Pt (space group Fm-3m), fully relaxed (001)[110] shear deformation
functional: RPBE
remark: not checked against measurements; sensitive to the electronic smearing; in r2SCAN an instability sets in before the peak
shear strain (engineering) at peak stress: 15.4 %

C (space group Fd-3m), in shear on (111) along [11-2], other stresses relaxed
functional: RPBE
remark: not checked against measurements
shear strain (engineering) at peak stress: 30.4 %